Calculated properties

Calculations on interstitial Mn in TiN (Fm-3m) with PBEsol on r²SCAN geometries (remark: not checked against measurements) yield an impurity formation energy of Mn with μ_Mn = E_bulk(Mn) of 6.69 eV.
Calculations on Pt on Al's site in CuAl2 (I4/mcm) with r²SCAN (remark: not checked against measurements) yield a Pt impurity formation energy, referenced to bulk Pt and bulk Al of -0.90 eV.
Calculations on Co on Ni's site in NiAl (Pm-3m) with PBEsol on r²SCAN geometries (remark: not checked against measurements) yield a Co impurity formation energy, referenced to bulk Co and bulk Ni of 0.20 eV.
Calculations on one H2O molecule in a-C:H with a hydrogen content of 36 at.% (simulation cell C₉₆H₅₄) (at one cell's lowest site, centred 2.38 Å from the nearest atom of the undisturbed glass, closest contact H to H 2.19 Å) with PBE0-D3(BJ) on r²SCAN+rVV10 geometries (remark: not checked against measurements; the glass is a bond-switching model; for the intact gas, which may also react with the glass) yield an E(host + dissolved gas) − E(host) − E(free gas) of -0.47 eV.
Calculations on O trapped at a vacancy of Ir in IrAl (Pm-3m) (O next to 4 Al and 1 Ir, including the vacancy's formation, O taken from H2O with release of H2, removed Ir referred to the pure element) with RPBE on rescaled r²SCAN geometries (remark: not checked against measurements; the real crystal is probably full of vacancies, unlike this ideal one) yield a solution energy E_sol excluding zero-point energy of 1.66 eV and a dissolution energy with r2SCAN zero-point correction of 1.44 eV.
Calculations on He at a vacancy trap on the Ru sublattice of RuAl (Pm3̄m) (He next to 8 Al and 6 Ru, including the vacancy's formation, He taken from He gas, removed Ru referred to the pure element) with r²SCAN+rVV10 on rescaled r²SCAN geometries (remark: not checked against measurements) yield a solution energy E_sol excluding zero-point energy of 3.42 eV and a dissolution energy with r2SCAN zero-point correction of 3.50 eV.
With RPBE on r²SCAN geometries, we obtain for zirconium-site tantalum in ZrN (Fm3̄m) (remark: not checked against measurements) a Ta impurity formation energy, referenced to bulk Ta and bulk Zr of 1.74 eV.
Calculations on W on V's site in VN (P-6m2) (rich limits set by the pure elements or spontaneous vacancies, ignoring other compounds) with optB86b-vdW on r²SCAN geometries (remark: not checked against measurements) yield a dissolution energy of W from bulk W (V-rich) of 1.24 eV and a dissolution energy of W from bulk W (N-rich) of -1.50 eV.
Calculations on tungsten-site ruthenium in WSi₂ (I4/mmm) (rich limits set by the pure elements or spontaneous vacancies, ignoring other compounds) with PBEsol on r²SCAN geometries (remark: not checked against measurements; may not be converged with the cell's size) yield a dissolution energy of Ru from bulk Ru (W-rich) of 0.44 eV and a dissolution energy of Ru from bulk Ru (Si-rich) of -0.90 eV.
With r²SCAN+rVV10 on rescaled r²SCAN geometries, we obtain for B trapped at a vacancy of Si in NiSi (Pnma) (B next to 6 Ni and 2 Si, including the vacancy's formation, B taken from α-rhombohedral B, removed Si referred to the pure element) (remark: not checked against measurements) a solution energy E_sol excluding zero-point energy of 1.39 eV.
Calculations on the bound vacancy–hydrogen pair in Au (Fm3̄m) (H next to 3 Au, including the vacancy's formation, H taken from H2 gas) with r²SCAN+rVV10 on rescaled r²SCAN geometries (remark: not checked against measurements) yield a solution energy E_sol excluding zero-point energy of 1.14 eV and a dissolution energy with r2SCAN zero-point correction of 1.15 eV.
Calculations on one H2O molecule in Si₄₀O₄₀N₁₈C₁₀H₁₄ model of amorphous SiOCN with 11 at.% hydrogen (at one cell's lowest site, centred 1.89 Å from the nearest atom of the undisturbed glass, closest contact O to H 1.82 Å) with r²SCAN on r²SCAN+rVV10 geometries (remark: not checked against measurements; the glass is a bond-switching model; for the intact gas, which may also react with the glass) yield an E(host + dissolved gas) − E(host) − E(free gas) of -0.47 eV.